DFT results

| Crystal | System | Theory | Remark | Result |
|---|---|---|---|---|
| amorphous SiO2 film surface with an areal OH density of 4.1/nm² | reaction [C6H5O3P]H* + MoCl5 → [C6H5O3P]MoCl4* + HCl at a full inhibitor layer of phenylphosphonic acid (bound by PhPO3H2 + OH* → PC6H6O3* + H2O; 3.4 per nm²), less one molecule per cell,, in-plane cell area 1.45 nm², pressure of the gas 10 Pa | transition-state theory on optB88-vdW//r2SCAN+rVV10 | not checked against measurements; a chelated product may be lower; from a constrained structure, not a true saddle; one patch of a glass that a learned potential made; the products lie above the transition state; the slab has a lower form; with estimated vibrations | log10(net TOF / s⁻¹) at 250 °C, without competing reactions -3.9; log10(net TOF / s⁻¹) at 400 °C, without competing reactions 0.5; log10(net TOF / s⁻¹) at 550 °C, without competing reactions 1.4 |
| amorphous TiO2 with 4.1 OH per nm² | reaction O-H* + MoO2Br2 → O-MoOBr2(OH)*, 1.46 nm² cell, gas at 10 Pa | transition-state theory on rev-vdW-DF2//r2SCAN+rVV10 | this method missed its lab check on sticking probabilities; a higher saddle may lie on the way; an unconfirmed saddle; from a constrained structure, not a true saddle; one patch of a glass that a learned potential made; the product can fall back, so it assumes a further step that takes 1 s; with estimated vibrations | log10(net TOF / s⁻¹) at 150 °C, without competing reactions -3.1; log10(net TOF / s⁻¹) at 250 °C, without competing reactions -5.2; log10(net TOF / s⁻¹) at 350 °C, without competing reactions -6.7; log10(net TOF / s⁻¹) at 450 °C, without competing reactions -7.8 |
| a-Si3N4 slab terminated by NH2 (4.3 nm⁻²) and NH (4.3 nm⁻²) | reaction N-H* + MoF6 → N-MoF5* + HF, in-plane cell area 1.16 nm², pressure of the gas 10 Pa | transition-state theory on rev-vdW-DF2//r2SCAN+rVV10 | this method missed its lab check on sticking probabilities; a lower path may exist; its edge-sharing tetrahedra may be unusually reactive; one patch of a glass that a learned potential made; the slab has a lower form | log10(net TOF / s⁻¹) at 150 °C, without competing reactions 2.8; log10(net TOF / s⁻¹) at 250 °C, without competing reactions 2.0; log10(net TOF / s⁻¹) at 350 °C, without competing reactions 1.4; log10(net TOF / s⁻¹) at 450 °C, without competing reactions 1.0 |
| bare Ru(0001) | reaction HfCl4 → HfCl3* + Cl* at a full inhibitor layer of methanethiol (bound by MeSH → CH3S* + ½ H2; 6.3 per nm²), less one molecule per cell,, 1.57 nm² cell, gas at 10 Pa | transition-state theory on optB88-vdW//r2SCAN+rVV10 | not checked against measurements; an unconfirmed saddle; the inhibitors move aside, over an unknown barrier; the product can fall back, so it assumes a further step that takes 1 s; with estimated vibrations | log10(net TOF / s⁻¹) at 150 °C, without competing reactions -2.0; log10(net TOF / s⁻¹) at 250 °C, without competing reactions -1.6; log10(net TOF / s⁻¹) at 350 °C, without competing reactions -2.6 |
| bare WC(0001), ending in W | reaction H2 → H* + H*, in-plane cell area 0.88 nm², pressure of the gas 10 Pa | transition-state theory on optB88-vdW//r2SCAN+rVV10 | r2SCAN+rVV10 missed its lab check on barriers; assumes that the H is carried off | log10(net TOF / s⁻¹) at 150 °C, without competing reactions 5.1; log10(net TOF / s⁻¹) at 250 °C, without competing reactions 4.9; log10(net TOF / s⁻¹) at 350 °C, without competing reactions 4.6; log10(net TOF / s⁻¹) at 450 °C, without competing reactions 4.5 |
| amorphous Al2O3 film surface with an areal OH density of 7.2/nm² | reaction Mo(CO)6 → Mo(CO)5* + CO at a full inhibitor layer of CF3COOH (bound by CF3COOH + OH* → C2O2F3* + H2O; 3.6 per nm²), less one molecule per cell,, in-plane cell area 1.11 nm², pressure of the gas 10 Pa | transition-state theory on ωB97M-V//r2SCAN+rVV10 | not checked against measurements; one patch of a glass that a learned potential made; the slab has a lower form; with estimated vibrations | log10(net TOF / s⁻¹) at 150 °C, without competing reactions -7.6; log10(net TOF / s⁻¹) at 250 °C, without competing reactions -5.8; log10(net TOF / s⁻¹) at 350 °C, without competing reactions -4.8 |
| amorphous HfO2 film surface with an areal OH density of 6.7/nm² | reaction Hf(NMe2)4 → HfC8H24N4(H)* (in which the surface's O-H bond parts, with what it took from the surface in brackets; Hf(NMe2)4 = tetrakis(dimethylamido)hafnium) at a full inhibitor layer of (dimethylamino)trimethylsilane (bound by SiMe3(NMe2) + H* → SiC3H9* + C2H7N; 2.5 per nm²), in-plane cell area 1.19 nm², pressure of the gas 10 Pa | transition-state theory on r2SCAN+rVV10 | not checked against measurements; a product has no bond to the surface, and might desorb; one patch of a glass that a learned potential made; the product can fall back, so it assumes a further step that takes 1 s; with estimated vibrations | log10(net TOF / s⁻¹) at 150 °C, without competing reactions -13.6; log10(net TOF / s⁻¹) at 250 °C, without competing reactions -15.0; log10(net TOF / s⁻¹) at 350 °C, without competing reactions -15.9 |
| H-capped silicon (100)-(2×1) surface, one H on each atom of the dimers | reaction AcOH → C2H4O2* (in which the surface's Si-Si bond parts; AcOH = acetic acid), in-plane cell area 1.18 nm², pressure of the gas 10 Pa | transition-state theory on r2SCAN+rVV10 | this method missed its lab check on sticking probabilities; with estimated vibrations | log10(net TOF / s⁻¹) at 150 °C, without competing reactions -14.8; log10(net TOF / s⁻¹) at 250 °C, without competing reactions -11.9; log10(net TOF / s⁻¹) at 350 °C, without competing reactions -10.0; log10(net TOF / s⁻¹) at 450 °C, without competing reactions -8.8 |
| clean TiN(100) surface | reaction Ru(EtCp)(dmpd) → Ru(dmpd)* + EtCp* (Ru(EtCp)(dmpd) = (2,4-dimethylpentadienyl)(ethylcyclopentadienyl)ruthenium) at a full inhibitor layer of trimethoxy(propyl)silane (bound by Si(nPr)(OMe)3 → SiC5H13O2* + CH3O*; 1.7 per nm²), in-plane cell area 1.78 nm², pressure of the gas 10 Pa | transition-state theory on rev-vdW-DF2//r2SCAN+rVV10 | not checked against measurements; a product has no bond to the surface, and might desorb; a spectator ligand has slipped on or left its metal; from a constrained structure, not a true saddle; its electronic state is in doubt; the product can fall back, so it assumes a further step that takes 1 s; with estimated vibrations | log10(net TOF / s⁻¹) at 150 °C, without competing reactions -35.9; log10(net TOF / s⁻¹) at 250 °C, without competing reactions -29.3; log10(net TOF / s⁻¹) at 350 °C, without competing reactions -25.7 |
| clean copper (111) surface | reaction RuO4 → RuO3* + O* at a full inhibitor layer of benzenethiol (bound by PhSH → C6H5S* + ½ H2; 5.4 per nm²), less one molecule per cell,, in-plane cell area 1.48 nm², pressure of the gas 10 Pa | transition-state theory on rev-vdW-DF2//r2SCAN+rVV10 | not checked against measurements; from a constrained structure, not a true saddle; the adsorbed precursor is ionized, so this holds only at about one per cell; the inhibitors move aside, over an unknown barrier; the top may be a constrained point on the way into the layer; with estimated vibrations | log10(net TOF / s⁻¹) at 150 °C, without competing reactions -5.1; log10(net TOF / s⁻¹) at 250 °C, without competing reactions -4.1; log10(net TOF / s⁻¹) at 350 °C, without competing reactions -3.3 |
| clean molybdenum (110) surface | reaction CH3S* + H2 → MeSH + H* at a full inhibitor layer of methanethiol (bound by MeSH → CH3S* + ½ H2; 7.8 per nm²), in-plane cell area 1.54 nm², pressure of the gas 10 Pa | transition-state theory on rev-vdW-DF2//r2SCAN+rVV10 | r2SCAN+rVV10 missed its lab check on layers' densities and losses; the loss may only thin the layer | log10(net TOF / s⁻¹) at 150 °C, without competing reactions -9.7; log10(net TOF / s⁻¹) at 250 °C, without competing reactions -7.5; log10(net TOF / s⁻¹) at 350 °C, without competing reactions -5.9; log10(net TOF / s⁻¹) at 450 °C, without competing reactions -4.8 |
| clean tungsten (110) surface | reaction HfCl4 → HfCl3* + Cl* at a full inhibitor layer of butanethiol (bound by BuSH → C4H9* + S* + ½ H2; 2.7 per nm²), in-plane cell area 1.48 nm², pressure of the gas 10 Pa | transition-state theory on optB88-vdW//r2SCAN+rVV10 | not checked against measurements; from a constrained structure, not a true saddle; the inhibitors move aside, over an unknown barrier; the product can fall back, so it assumes a further step that takes 1 s; the top may be a constrained point on the way into the layer; with estimated vibrations | log10(net TOF / s⁻¹) at 150 °C, without competing reactions -4.5; log10(net TOF / s⁻¹) at 250 °C, without competing reactions -6.3; log10(net TOF / s⁻¹) at 350 °C, without competing reactions -7.5 |
| clean cobalt (0001) surface | reaction Ru(EtCp)2 → C14H17Ru* + H* (by C-H scission; Ru(EtCp)2 = bis(ethylcyclopentadienyl)ruthenium) at a full inhibitor layer of 3-hexyne (bound by hexyne → C6H9* + ½ H2; 3.4 per nm²), in-plane cell area 1.47 nm², pressure of the gas 10 Pa | transition-state theory on optB88-vdW//r2SCAN+rVV10 | not checked against measurements; a higher saddle may lie on the way; an unconfirmed saddle; assumes that the H is carried off; with estimated vibrations | log10(net TOF / s⁻¹) at 150 °C, without competing reactions -15.5; log10(net TOF / s⁻¹) at 250 °C, without competing reactions -12.8; log10(net TOF / s⁻¹) at 350 °C, without competing reactions -10.9 |
| bare Pt(111) | reaction Mo(NtBu)2(NMe2)2 → C12H29MoN4* + H* (by C-H scission; Mo(NtBu)2(NMe2)2 = bis(tert-butylimido)bis(dimethylamido)molybdenum), 1.07 nm² cell, gas at 10 Pa | transition-state theory on rev-vdW-DF2//r2SCAN+rVV10 | this method missed its lab check on sticking probabilities; its electronic state is in doubt; with estimated vibrations | log10(net TOF / s⁻¹) at 150 °C, without competing reactions 4.1; log10(net TOF / s⁻¹) at 250 °C, without competing reactions 4.1; log10(net TOF / s⁻¹) at 350 °C, without competing reactions 4.1; log10(net TOF / s⁻¹) at 450 °C, without competing reactions 4.0 |
| hydroxylated m-ZrO2(-111) with 4.5 bridging OH/nm² | reaction [C6H6N]* + Ru(tmm)(CO)3 → [C6H6N]Ru(tmm)(CO)2* + CO (Ru(tmm)(CO)3 = tricarbonyl(trimethylenemethane)ruthenium) at a full inhibitor layer of aniline (bound by aniline + OH* → C6H6N* + H2O; 2.3 per nm²), in-plane cell area 1.33 nm², pressure of the gas 10 Pa | transition-state theory on HSE06-D3(BJ)//r2SCAN+rVV10 | not checked against measurements; an unconfirmed saddle; the separated products may be too high; with estimated vibrations | log10(net TOF / s⁻¹) at 150 °C, without competing reactions -13.6; log10(net TOF / s⁻¹) at 250 °C, without competing reactions -11.1; log10(net TOF / s⁻¹) at 350 °C, without competing reactions -9.4 |